Crystal & Symmetry & System & Method & Remark & Result \\
\hline
amorphous In3GaZn2O8 capped with amorphous HfO2 & - & O atom (bonded to 1 H at 0.97 Å and 2 Hf at 2.18 to 2.25 Å; bonded to the added H; 1.2 Å into the amorphous HfO2 from the interface) at an O vacancy with added H (charge +3; 0.3 Å into the amorphous HfO2 from the interface) in a stack & PBEsol ΔSCF on HSE06 geometries & atoms' shifts narrowly missed their lab check; one small model of the interface; includes a wider rearrangement of the stack; atoms move off their sites; the passivant doesn't stay bonded at the defect & core-level O 1s binding-energy shift (relative to the mean line inside the amorphous HfO2 without the defect) 1.59 eV; initial-state part of the O 1s shift (relative to the mean line inside the amorphous HfO2 without the defect) 1.04 eV; final-state (screening) part of the O 1s shift (relative to the mean line inside the amorphous HfO2 without the defect) 0.55 eV \\
rearranged form of bare β-Si3N4(0001) & - & one impact of a neutral 50 eV Ar atom, incident at 55° from the normal, on a line that passes 0.82 Å from N 0.5 Å below the top and 1.53 Å from Si 1.9 Å below the top, slab at 0 K, at the moment of the greatest force on the projectile & r2SCAN molecular dynamics & one trajectory, not a mean & force on the projectile 40.5 eV/Å; distance from the projectile to the nearest Si atom 1.55 Å; depth of the projectile (below the host's highest atom, negative above it) 0.49 Å; kinetic energy of the projectile 8.47 eV \\
substitutional zinc (Zn_Hf) near the interface in an amorphous HfO2-on-InGa3Zn2O8 stack, both layers amorphous & - & 5.6 Å into the amorphous HfO2 from interface 2, at a site bonded to 7 O & HSE06 & one site in one model & net spin moment (charge state -1) 1 μB; length of the Zn atom's shortest bond, to O (charge state -1) 1.949 Å; intrinsic atomic orbital (IAO) charge of the Zn atom (charge state -1) 1.53 e; largest Hirshfeld spin of one atom, on O (charge state -1) 0.46 μB \\
clean (-111) face of ZrO2 in the monoclinic phase & - & surface Zr atom (bonded to 6 O, and to 2 Br of the adsorbate; 1.3 Å below the adsorbate-free surface's top heavy atom) beside reacted Br2 (split into Br (on Zr) and Br (on O and Zr)), coverage 0.75 per nm² & r2SCAN ΔSCF on r2SCAN+rVV10 geometries & its lab check passed, but had no case like this; its calibration, in a metal, may not carry over; other products may be lower; less sure for a transition metal in a compound & core-level Zr 3d5/2 binding energy (from the vacuum level of the adsorbate-free surface, calibrated to one measured line) 186.76 eV \\
MoP & P-6m2 & point defect Pt(P) & optB86b-vdW on r2SCAN geometries & not checked against measurements & solution energy (against bulk Pt and bulk P) 2.98 eV \\
reaction Cu(hfac)(cod)* + O* → Cu(cyclo[CH2CH2CHCHCH2CHCHCH])(hfac)* + OH* on Cu(111) & - & cod: 1,5-cyclooctadiene, hfac: hexafluoroacetylacetonate & harmonic transition-state theory on RPBE//rev-vdW-DF2 & a lower minimum lies just before the saddle & log10 of the forward rate constant in s⁻¹ (200 °C, per site at unit coverages) 1.3; log10 of the forward rate constant in s⁻¹ (300 °C, per site at unit coverages) 3.3; log10 of the forward rate constant in s⁻¹ (400 °C, per site at unit coverages) 4.8 \\
aqueous species Fe(C10H12N2O8)(OH)²⁻ & - & distorted pentagonal bipyramidal, sextet, ligand bound by 2 amine N and 4 carboxyl O; ligand, in any protonation state: ethylenediaminetetraacetate & ωB97M-V/SMD//B3LYP-D4 with no outer waters & - & HOMO energy -9.211 eV; LUMO energy (may be a diffuse state) -0.283 eV; continuum solvation energy -782.1 kJ/mol; dipole moment (about the center of mass) 20.73 D \\
AsCl(NiPr2)⁻ formation by electron attachment to gas-phase AsCl2(NiPr2) with loss of a neutral chlorine atom & - & - & ωB97M-V//ωB97X-D3(BJ) & not checked against measurements & thermochemical threshold energy at 0 K 1.84 eV \\
amorphous Ga-Zn mixed oxide with a molar Ga-to-Zn ratio of 5:1 & - & H atom (neighbours Ga at 1.62 Å (which has 4 O), Ga at 1.80 Å (3 O); nearest O at 2.52 and 2.63 Å) at an O vacancy holding one H (charge 0; as H on metal; the missing O was bonded to 3 Ga and 1 Zn; nearest metals Ga at 1.6 Å, Ga at 1.9 Å, Ga at 2.0 Å, Zn at 2.6 Å and Ga at 3.5 Å) & HSE06 on r2SCAN geometries & not checked against measurements; a learned potential made the glass; this form is never the stable one in HSE06 & isotropic ¹H hyperfine coupling 114 MHz; principal ¹H hyperfine value (smallest in size) 104 MHz; principal ¹H hyperfine value (middle in size) 108 MHz; principal ¹H hyperfine value (largest in size) 129 MHz \\
amorphous In-Ga mixed oxide with a molar In-to-Ga ratio of 1:5 & - & O atom (neighbours Ga at 1.81 Å (which has 4 O), Ga at 1.91 Å (4 O), Ga at 2.01 Å (6 O); 3.63 Å from the defect) at an O vacancy (charge 0; the missing O was bonded to 3 Ga; nearest metals Ga at 1.4 Å, Ga at 1.8 Å, Ga at 2.2 Å, Ga at 3.4 Å and Ga at 3.4 Å) & r2SCAN & not checked against measurements; a learned potential made the glass; with the core hole its sign may differ & initial-state O 1s binding-energy shift (relative to its element's mean in the defect-free film) 0.12 eV; initial-state O 1s binding-energy shift (relative to the same atom without the defect) 0.57 eV \\
Q³ α-cristobalite SiO2(101) surface (4.9 SiOH nm⁻²) & - & band of the Si-O stretch of OH bonded to Si (mixed with the bend of OH bonded to Si; motion of the slab's own bonds; 9 modes per cell) at the reacting site before the step O-SiMe3* + AlCl3 → O-AlCl2* + SiMe3Cl (earlier: SiMe3(NMe2) binds at O-H and loses NMe2 as HNMe2), 1.6 nm² cell & rev-vdW-DF2 & such values missed their lab check in r2SCAN+rVV10 & harmonic wavenumber (intensity-weighted mean) 898 cm-1 \\
amorphous In-Ga oxide (In:Ga = 1:2) & - & O atom (bonded to 3 Ga at 1.91 to 2.00 Å), defect-free, quenched sample 3 & r2SCAN & such values missed their lab check; a learned potential made the glass & quadrupole coupling C_Q of ¹⁷O 5.53 MHz; field-gradient asymmetry η 0.17 \\